First-principles data

When RhBr3 in C2/m (at 2 GPa) is calculated with HSE06+D3, the distance from rhodium to the furthest atom in its first coordination sphere is 2.464 angstrom and the ΔV/V0 is -8.582 %. We ran r2SCAN on ScZnRhO4 in Imma, #74 (biaxial ε∥ = -0.75%, (100) plane) and found that its distance from rhodium to the furthest atom in its first coordination sphere is 2.068 angstrom and its (100) out-of-plane strain is 0.696 %. When Mg2Rh3In in Cmmm, #65 (uniaxial strain ε = -0.75% along [100]) is calculated with r2SCAN, the distance from rhodium to the furthest atom in its first coordination sphere is 2.730 angstrom and the mean transverse normal strain is 0.213 %.